Computed values

ScAg2InO4 in P-3m1, (10-10) face, 5.6 Å thick layer by DFT-PBEsol -> electron affinity 4.5 eV
CdHg3Se2Te2 in R3m, (11-20) surface, 11.2 Å film by DFT (LDA) -> electron affinity 4.7 eV
LaPTe, (010)-oriented slab, around 8 Å in thickness, indices relative to the ordered structure's axes by DFT-PBEsol -> electron affinity 4.2 eV
Ba2HgO2Br2 in C2/m, (010) surface, 6.4 Å film by hybrid DFT (HSE06) -> electron affinity 1.6 eV
chalcopyrite CuGaTe2, (110) face, 4.2 Å thick layer by DFT-PBEsol -> electron affinity 3.8 eV
MgBeSe2 in Cm, (010) face, 9.6 Å thick layer by HISS -> electron affinity 2.9 eV
ZrTaO4 in P21/c, (001) surface, 10.5 Å film by DFT (r2SCAN) -> electron affinity 3.6 eV
YClBr2 in C2/m, 2D sheet, 3 ML by rVV10 -> electron affinity 3.8 eV
Mg3MnO4 in I4/mmm, (100) surface, 8.5 Å film by r²SCAN+rVV10 (remark: not the ground state) -> electron affinity 1.9 eV
ordered Mg0.5Hg0.5Se in Pna21, (100) face, 7.4 Å thick layer by hybrid DFT (HSE06) -> electron affinity 4.0 eV
SnHgSe2 in R3m, 2D sheet, 2 ML by HSE06+D3(BJ) (remark: doubtful) -> electron affinity 4.1 eV
LiInI4O12 in P-1, 2D sheet, 1 ML by r²SCAN+D3(BJ)-ATM -> electron affinity 3.5 eV